First-principles data

Within PBEsol, neutral Ta on the Sn site in Ta6CoSn2 in P31m, #157 (27-atom cell) is found to have a density of states within about 0.4 eV of the Fermi level of 0.740 states/eV per atom.